Crystal & Symmetry & Case & Theory & Remark & Result \\
\hline
Zr4Al3 & P6/mmm & Al on Zr's site, site of multiplicity 2 and symmetry 6mm & RPBE + dilute-defect thermodynamics & not checked against measurements & E_f^eff (300 °C, stoichiometric) 1.46 eV; apparent defect formation energy at 300 °C, 0.2 at.% excess Al 0.04 eV; apparent defect formation energy at 300 °C, 0.2 at.% excess Zr 2.88 eV \\
OsAl & Pm-3m & V(Os) & PBEsol + dilute-defect thermodynamics & the same calculation in r2SCAN missed its lab check on diffusion in compounds; uses lower magnetic states in which it wasn't relaxed & E_f^eff (300 °C, stoichiometric) 1.52 eV; apparent defect formation energy at 300 °C, 0.2 at.% excess Al 0.97 eV; apparent defect formation energy at 300 °C, 0.2 at.% excess Os 2.07 eV \\
Cu2Al3 & P-3m1 & Cu(Al), 1-fold Wyckoff position with site symmetry -3m. & r2SCAN + dilute-defect thermodynamics & not checked against measurements & E_f^eff (300 °C, stoichiometric) 0.24 eV; apparent defect formation energy at 300 °C, 0.2 at.% excess Al 0.48 eV; apparent defect formation energy at 300 °C, 0.2 at.% excess Cu 0.08 eV \\
AuAl2 & Fm-3m & Au vacancy & PBEsol + dilute-defect thermodynamics & the same calculation in r2SCAN missed its lab check on diffusion in compounds & E_f^eff (300 °C, stoichiometric) 1.95 eV; apparent defect formation energy at 300 °C, 0.2 at.% excess Al 1.08 eV; apparent defect formation energy at 300 °C, 0.2 at.% excess Au 2.85 eV \\
W5Si3 & I4/mcm & W(Si), Wyckoff multiplicity 4, site symmetry 422 & r2SCAN + dilute-defect thermodynamics & not checked against measurements & E_f^eff (300 °C, stoichiometric) 1.55 eV; apparent defect formation energy at 300 °C, 0.2 at.% excess Si 2.88 eV; apparent defect formation energy at 300 °C, 0.2 at.% excess W 1.05 eV \\